SnTiO4 in I-4m2 / HSE06 / calculated electronic band gap 4.0 eV
VCrP in Pnma / r2SCAN / net magnetization 0.0 μB/atom
La2InGe2 in P4/mbm / r2SCAN / E_form -0.9 eV atom⁻¹
TeI2 in C2/m / r2SCAN+rVV10 / DOS effective mass of electrons mde 0.98 m0 / electron effective mass in the lightest direction 0.19 m0 / largest principal value of the conduction-band effective mass tensor 4.00 m0 / energy separation to the next conduction band at the CBM 0.59 eV / hole DOS mass 1.20 m0 / lowest hole effective mass in any crystal direction 0.55 m0
PdLi2H3 in R-3m / r2SCAN / volumetric mass density 3.98 g/cc / E_hull (compound itself excluded from the hull) 81 meV per atom / cohesive energy 2.71 eV atom⁻¹ / total DOS at the Fermi energy 0.06 per eV per atom
Nb2LiO4 in Pmma / r2SCAN (remark: the magnetic order is undecided) / max. atomic moment 0.14 μ_B / magnetization 0.00 T / spin polarization ratio at the Fermi energy (absolute value) 0.0 % / energy change from FM to the most stable non-FM ordering 0.0 meV per magnetic atom
α-As2Te3 in C2/m / r2SCAN with independent particles and optB86b-vdW's gap, where absorption reaches 1 per μm (remark: by direct transitions alone, 0.15 eV above the indirect gap) / photon energy at which the absorption coefficient reaches 1 μm⁻¹ 0.46 eV
BiOBrCl2 in C2/m / r2SCAN+rVV10 / E_form -0.9 eV atom⁻¹